Calculations on (benzene)(1,3-cyclohexadiene)ruthenium adsorbed on a full inhibitor layer of bis(dimethylamino)dimethylsilane (bound by SiMe2(NMe2)2 + H* → SiC4H12N* + C2H7N; 2.1 per nm²), less one molecule per cell, on a-SiO<sub>2</sub> with a surface OH coverage of 4.1 per nm² (surface cell area 1.45 nm²) with transition-state theory on optB88-vdW//r2SCAN+rVV10 (remark: not checked against measurements; one patch of a glass that a learned potential made; the reference layer relaxed to a lower form; the slab has a lower form; with estimated vibrations) yield an Arrhenius activation energy of molecular desorption at 250 °C of 0.98 eV, a decadic logarithm of the molecular desorption rate constant in s⁻¹ at 150 °C of 6.2, a decadic logarithm of the molecular desorption rate constant in s⁻¹ at 250 °C of 8.5 and a decadic logarithm of the molecular desorption rate constant in s⁻¹ at 350 °C of 10.0. With r2SCAN+rVV10, we obtain for the reaction Hf(NEtMe)4 → C12H31HfN4* + H* (by C-H scission; Hf(NEtMe)4 = tetrakis(ethylmethylamido)hafnium) at a full inhibitor layer of (dimethylamino)trimethylsilane (bound by SiMe3(NMe2) → SiC5H14N* + ½ H2; 1.9 per nm²) on pristine Ru(0001) (surface cell area 1.57 nm²) (remark: not checked against measurements; an unconfirmed saddle; the inhibitors move aside, over an unknown barrier) a ΔE<sub>TS</sub> (vs. separated reactants) of -0.01 eV, an energy barrier with respect to the adsorbed state of 0.70 eV and a ΔE<sub>TS</sub>, inhibited minus uninhibited surface, each at its best site of 3.45 eV. With r2SCAN, we obtain for wurtzite GaN doped with 41.7% Sc on the cation sites (0 GPa, Ga<sub>28</sub>Sc<sub>20</sub>N<sub>48</sub> quasirandom supercell, single configuration) (remark: the same calculation in r2SCAN+rVV10 missed its lab check) a high-frequency relative permittivity ε<sub>∞</sub> perpendicular to c of 5.80 and an ion-clamped dielectric constant parallel to c of 5.99. Calculations on the removal of one surface atom as SiF4(g) on rearranged form of bare β-Si3N4(0001), after replacing 4.0 N per nm² by 3 F each (1.50 nm² cell) with rev-vdW-DF2//r2SCAN+rVV10 (remark: not checked against measurements; a rebuilt layer, which a real surface needn't reach; an upper bound) yield a lowest-energy removal cost among the sites examined, any ligands taken off the surface of 5.66 eV. Calculations on neutral loss of C<sub>2</sub>F<sub>5</sub> on electron ionization of gaseous C<sub>6</sub>F<sub>12</sub>O (products: (CF<sub>3</sub>)<sub>2</sub>CFCO⁺ + C<sub>2</sub>F<sub>5</sub> + 2 e⁻) (parent molecule: perfluoro(2-methyl-3-pentanone)) with r2SCAN-D4//ωB97X-D3(BJ) yield a thermochemical threshold at 0 K of 11.57 eV. With r2SCAN+rVV10, we obtain for an N atom (in C6H18N3Ti; bonded to 2 C and Ti) of the adsorbed product of the step Ti(NMe2)4 → Ti(NMe2)3* + NMe2* on bare W(110) surface (surface coverage 0.88 nm⁻²) (remark: the product may have lower forms) a smallest bond length d(N–C) of 1.44 angstrom, a longest N-C bond distance of 1.45 angstrom, a bond length d(N-Ti) of 1.92 angstrom and a height relative to the topmost heavy atom of the surface before adsorption of 3.7 angstrom. Calculations on the Pd<sub>i</sub> defect in hexagonal lanthanum(III) oxide with HSE06 (remark: a lower state may be missing; less sure for a partly filled d or f shell; r2SCAN misplaces the host's 4f levels; the host's gap may be too narrow; this method missed its lab check) yield a (4+/2+) level relative to the valence band maximum of 1.00 eV, a (4+/2+) level's depth below the conduction band minimum of 4.28 eV, a (2+/+) level relative to the valence band maximum of 2.11 eV, a (2+/+) level's depth below the conduction band minimum of 3.16 eV, a (+/0) level relative to the valence band maximum of 2.59 eV and a (+/0) level's depth below the conduction band minimum of 2.69 eV. With transition-state theory on HSE06-D3(BJ)//r2SCAN+rVV10, we obtain for butanal adsorbed on a-WO<sub>3</sub> surface (4.1 OH nm⁻²) representing the native oxide of tungsten (10 Pa gas pressure, 1.46 nm² cell) (remark: not checked against measurements; one patch of a glass that a learned potential made) a log10 of the fractional coverage of physisorbed or chemisorbed intact molecules in equilibrium with the gas at 250 °C, not counting reactions of -4.5. With optB86b-vdW on r2SCAN geometries, we obtain for vacancy-mediated Na diffusion in copper dialuminide [I4/mcm] (replacing aluminum, with an aluminum-site vacancy as its partner) (remark: not checked against measurements; an upper bound; activation energies built on it missed their lab check) an E<sub>m</sub> in the (110) plane of 1.36 eV, an upper bound on the 3D migration barrier of 1.59 eV and a highest saddle-point energy for solute jumps, relative to the most stable solute–vacancy pair of 0.95 eV. With transition-state theory on ωB97M-V//r2SCAN+rVV10, we obtain for H2 adsorbed on a full inhibitor layer of acetic acid (bound by AcOH + OH* → C2H3O2* + H2O; 6.7 per nm²) on amorphous HfO2 with 6.7 OH per nm² (1.19 nm² cell, gas at 10 Pa) (remark: r2SCAN+rVV10 missed its lab check on layers' densities and losses; one patch of a glass that a learned potential made) a log10 of the fractional coverage of physisorbed or chemisorbed intact molecules in equilibrium with the gas at 250 °C, not counting reactions of -7.1. With r2SCAN+rVV10, we obtain for Ti(OiPr)4 adsorbed on hydroxylated anatase TiO2(001), with 4.7 terminal OH per nm² (not dissociated, surface concentration 0.39E14 cm-2) (remark: the real surface's reconstruction is left out) a shortest bond from adsorbate Ti to surface O of 2.10 angstrom, a shortest bond from adsorbate O to surface Ti of 2.06 angstrom, a largest Ti-O bond length change upon adsorption of 0.164 angstrom, a largest C-O bond length change upon adsorption of 0.043 angstrom and a largest C-H bond length change upon adsorption of -0.010 angstrom. Calculations on gas-phase cleavage of the parent ion SnClI<sub>3</sub>⁺ into the fragment ion SnI<sub>3</sub>⁺ and atomic Cl with ωB97M-V//ωB97X-D3(BJ) (remark: not checked against measurements) yield an E<sub>diss</sub> at 0 K of 1.75 eV. With rev-vdW-DF2, we obtain for the reaction Ni(iPr-dad)2* + O* → Ni(CH3CH(CH3)NCHCHNC(CH3)CH3)(iPr-dad)* + OH* on Ni(111) (iPr-dad: 1,4-diisopropyl-1,4-diazabutadiene) a carbon-hydrogen distance in the activated complex (bond being broken) of 1.53 angstrom, a length of the forming H-O bond in the transition state of 1.15 angstrom, a magnitude of the TS imaginary frequency with the slab atoms held fixed of 1208 1/cm, a net Bader charge of the adsorbate at the transition state of -1.23 e and a zero-point vibrational energy correction to the forward reaction barrier of -0.13 eV. Calculations on diffusion of subsurface N toward the Si-terminated IrSi(011) surface (axes b < a < c, 1.3 N atoms/nm², from its most stable site 2.15 to 4.3 Å deep to that up to 2.15 Å deep) with rev-vdW-DF2 + harmonic transition-state theory (remark: not checked against measurements; a whole plane shifted sideways, so it may depend on the slab's size) yield a decimal logarithm of the rate constant k in reciprocal seconds at 200 °C of -0.9, a decimal logarithm of the rate constant k in reciprocal seconds at 300 °C of 1.6 and a decimal logarithm of the rate constant k in reciprocal seconds at 400 °C of 3.3. With ωB97M-V without VV10//ωB97X-D3(BJ), we obtain for gaseous P(NMe2)3 (name: tris(dimethylamino)phosphine) an electric dipole moment of 1.09 D. With r2SCAN ΔSCF on r2SCAN+rVV10 geometries, we obtain for a surface Al atom (bonded to 5 O; 1.4 Å below the adsorbate-free surface's top heavy atom) beside the adsorbed product of the step O-H* + MoF6 → O-MoF5* + HF on hydroxyl-terminated α-Al<sub>2</sub>O<sub>3</sub>(0001) at a bridging OH coverage of 15.3 nm⁻² (surface coverage 0.73 nm⁻²) (remark: its lab check passed, but had no case like this; the product may have lower forms) an Al 2p3/2 binding energy shift relative to the substrate peak of 0.57 eV, an initial-state component of the Al 2p3/2 binding energy shift with respect to the substrate line of 0.39 eV and a core-hole screening contribution to the Al 2p3/2 BE shift relative to the substrate signal of 0.18 eV.